Simulation summary

Formula, Symmetry, System, Method, Remark, Result
Mn3Ta(2 2 1), #225, -, r2SCAN, -, surface energy σ 2.14 J m-2
BeMgO2, #33, -, HSE06, -, calculated band gap Eg 6.55 eV
In3Pd4Sc, #139, -, r2SCAN, -, atomic volume 17.4 Å³/atom
Mg6SiO8, #225, -, r2SCAN, -, ρ 3.50 g/cm3; ΔE vs. competing phases 45 meV atom⁻¹; E_coh per atom 5.49 eV atom⁻¹
ordered Hg0.5Zn0.5S, #160, -, r2SCAN+rVV10, -, ρ 6.15 g/cm3; ΔE vs. competing phases 57 meV atom⁻¹; E_coh per atom 2.70 eV atom⁻¹
Ga4SiO8, #12, -, r2SCANh, -, calculated minimum direct band gap 4.46 eV; calculated fundamental gap including spin–orbit effects 4.44 eV; ρ 5.36 g/cm3; ΔE vs. competing phases 65 meV atom⁻¹
Cu2PtSc3, #164, -, r2SCAN, -, bulk modulus B 113 GPa
zircon-type scandium vanadate(1 1 0), -, -, r2SCAN, -, surface energy σ 0.85 J m-2
Ti2HfO6(1 1 0), #60, -, r2SCAN+rVV10, -, surface energy σ 1.36 J m-2
HfTi2N4, Cmcm, interstitial F, r2SCAN, "with one N atom pushed out of its site, with the framework broken", binding energy for single-F insertion 1.71 eV
Cs2GeI4, I4/mmm, "neutral Ge vacancy, Ge-rich", r2SCAN+rVV10, -, formation enthalpy 0.60 eV
InAu3Ca3(1 0 2), #62, -, PBEsol, -, work function 3.34 eV
NpAgO4, #14, -, r2SCAN, -, modulus of elasticity in shear 20 GPa; E 54 GPa
RhNb36Si23, #25, -, r2SCAN, -, net spin moment 0.00 Bohr magnetons per atom
Ni47Ge16P, #139, -, r2SCAN, -, modulus of elasticity in shear 91 GPa; E 238 GPa
TaZrNa3Si3O12, #9, -, r2SCAN, -, energy of the self-trapped hole level above the valence band maximum 2.49 eV; self-trapped hole (STH) binding energy 0.943 eV